Simulation summary

Sr$_{2}$Rh$_{5}$B$_{4}$ [Fmmm, #69], (001) slab, top layer 2 Rh, then Sr and, on the other side, top layer Sr, then 2 B | r2SCAN meta-GGA | surface energy γ̄ (mean of top and bottom surfaces) 2.08 J m-2 | tensile surface stress averaged over both faces and all in-plane directions 1.1 N/m
monophosphate tungsten bronze W$_{4}$O$_{10}$(PO$_{4}$), (010) slab, top layer WO$_{5}$ (out of W$_{3}$O$_{9}$), then W$_{2}$O$_{10}$P$_{2}$ and, on the other side, top layer W$_{2}$O$_{4}$ (out of W$_{3}$O$_{9}$), then W$_{3}$O$_{9}$ and W$_{2}$O$_{10}$P$_{2}$ | r2SCAN meta-GGA | surface energy γ̄ (mean of top and bottom surfaces) 1.82 J m-2 | tensile surface stress averaged over both faces and all in-plane directions -1.7 N/m
Zr$_{3}$AuIn$_{2}$ [P4/mmm, #123], (100) slab, top layer 3 Zr, then AuIn$_{2}$ and, on the other side, top layer AuIn$_{2}$, then 3 Zr | r2SCAN meta-GGA | surface energy γ̄ (mean of top and bottom surfaces) 1.72 J m-2 | tensile surface stress averaged over both faces and all in-plane directions 1.1 N/m
Th2Ag [I4/mcm], (110) surface, ending in half a plane of Th over 2 Ag and, on the other side, ending in half a plane of Th over 2 Th | r2SCAN meta-GGA | surface energy γ̄ (mean of top and bottom surfaces) 1.25 J m-2 | tensile surface stress averaged over both faces and all in-plane directions 1.3 N/m
NbGa$_{3}$ [I4/mmm, #139], (101) slab, top layer Ga, then Nb and, on the other side, top layer Ga, then Ga and Nb | r2SCAN meta-GGA | surface energy γ̄ (mean of top and bottom surfaces) 1.72 J m-2 | tensile surface stress averaged over both faces and all in-plane directions 1.4 N/m
NaLiCO3 [P1], (011) surface, ending in Li over Li and O and, on the other side, ending in Na over Na and O | r2SCAN meta-GGA | surface energy γ̄ (mean of top and bottom surfaces) 0.62 J m-2 | energy of occupied surface states above the valence band maximum 0.36 eV | tensile surface stress averaged over both faces and all in-plane directions 0.7 N/m
Pb2Cu(OH)4Cl2 [P4mm], (102) surface, ending in Pb over 2 O and, on the other side, ending in 2 H over Cl | r²SCAN+rVV10 | surface energy γ̄ (mean of top and bottom surfaces) 0.49 J m-2 | tensile surface stress averaged over both faces and all in-plane directions 0.1 N/m
ordered Sc$_{0.125}$Al$_{0.875}$N [Cm, #8], (021) slab, top layer Al$_{4}$N$_{3}$, then N and, on the other side, top layer ScAl$_{3}$N$_{4}$, then N | r2SCAN meta-GGA | surface energy γ̄ (mean of top and bottom surfaces) 2.10 J m-2 | energy of occupied surface states above the valence band maximum 0.77 eV | depth of empty surface states below the conduction band minimum 1.29 eV | tensile surface stress averaged over both faces and all in-plane directions -1.0 N/m